Computed values

[scalar-relativistic LDA] isolated neutral Na–Hg atom pair, zero of energy at infinitely separated atoms, lowest electronic state obtained (remark: not checked against measurements): E_int at R = 2 Å = 2.145 eV, E_int at R = 2.2 Å = 0.876 eV, E_int at R = 2.4 Å = 0.241 eV, E_int at R = 2.6 Å = -0.067 eV, E_int at R = 2.8 Å = -0.202 eV, E_int at R = 3 Å = -0.248 eV
[scalar-relativistic Hartree-Fock] isolated neutral Li–Be atom pair, zero of energy at infinitely separated atoms, lowest electronic state obtained (remark: not checked against measurements): E_int at R = 0.6 Å = 33.77 eV, E_int at R = 0.7 Å = 21.78 eV, E_int at R = 0.8 Å = 15.08 eV, E_int at R = 0.9 Å = 11.10 eV, E_int at R = 1 Å = 8.544 eV, E_int at R = 1.1 Å = 6.765 eV
[scalar-relativistic Hartree-Fock] isolated neutral Rh–Hf atom pair, zero of energy at infinitely separated atoms, lowest electronic state obtained (remark: not checked against measurements; lacks spin-orbit coupling, which matters here): E_int at R = 1.8 Å = 2.751 eV, E_int at R = 2 Å = 0.934 eV
[scalar-relativistic LDA] an isolated pair of neutral Sn and Re atoms, lowest electronic state found, relative to the separate atoms (remark: not checked against measurements): E_int at R = 0.4 Å = 8217.8 eV, E_int at R = 0.45 Å = 5678.6 eV, E_int at R = 0.5 Å = 4048.3 eV, E_int at R = 0.6 Å = 2208.2 eV, E_int at R = 0.7 Å = 1261.9 eV, E_int at R = 0.8 Å = 739.5 eV
[scalar-relativistic MP2] an isolated pair of neutral Mg and Sr atoms, lowest electronic state found, relative to the separate atoms (remark: not checked against measurements): E_int at R = 2.2 Å = 4.165 eV, E_int at R = 2.4 Å = 2.859 eV, E_int at R = 2.6 Å = 1.853 eV, E_int at R = 2.8 Å = 1.116 eV, E_int at R = 3 Å = 0.633 eV, E_int at R = 3.25 Å = 0.274 eV
[scalar-relativistic r2SCAN] isolated neutral N–Nb atom pair, zero of energy at infinitely separated atoms, lowest electronic state obtained (remark: not checked against measurements): E_int at R = 0.15 Å = 9481.6 eV, E_int at R = 0.2 Å = 5566.7 eV, E_int at R = 0.25 Å = 3563.1 eV, E_int at R = 0.3 Å = 2348.4 eV, E_int at R = 0.35 Å = 1598.1 eV, E_int at R = 0.4 Å = 1123.3 eV
[scalar-relativistic MP2] isolated neutral Na–Ca atom pair, zero of energy at infinitely separated atoms, lowest electronic state obtained (remark: not checked against measurements): E_int at R = 2.6 Å = 0.912 eV, E_int at R = 2.8 Å = 0.510 eV, E_int at R = 3 Å = 0.256 eV, E_int at R = 3.25 Å = 0.086 eV
[scalar-relativistic MP2] isolated neutral Se–La atom pair, zero of energy at infinitely separated atoms, lowest electronic state obtained (remark: not checked against measurements; less sure, as one determinant describes the pair poorly): E_int at R = 0.7 Å = 920.9 eV, E_int at R = 1.5 Å = 31.10 eV
[scalar-relativistic MP2] an isolated pair of neutral Y and Te atoms, lowest electronic state found, relative to the separate atoms (remark: not checked against measurements; less sure, as one determinant describes the pair poorly): E_int at R = 1.5 Å = 38.24 eV
[scalar-relativistic Hartree-Fock] an isolated pair of neutral Na and Ru atoms, lowest electronic state found, relative to the separate atoms (remark: not checked against measurements): E_int at R = 0.5 Å = 958.5 eV, E_int at R = 0.6 Å = 527.2 eV, E_int at R = 0.7 Å = 313.9 eV, E_int at R = 0.8 Å = 198.5 eV, E_int at R = 0.9 Å = 130.3 eV, E_int at R = 1 Å = 86.54 eV
[scalar-relativistic CCSD(T)] an isolated pair of neutral In and W atoms, lowest electronic state found, relative to the separate atoms (remark: not checked against measurements): E_int at R = 0.45 Å = 5555.4 eV, E_int at R = 0.9 Å = 435.4 eV, E_int at R = 1 Å = 272.9 eV
[scalar-relativistic CCSD(T)] isolated neutral Rb–Re atom pair, zero of energy at infinitely separated atoms, lowest electronic state obtained (remark: not checked against measurements): E_int at R = 0.6 Å = 1705.5 eV, E_int at R = 0.7 Å = 969.7 eV, E_int at R = 0.8 Å = 585.0 eV, E_int at R = 0.9 Å = 363.8 eV, E_int at R = 1 Å = 230.2 eV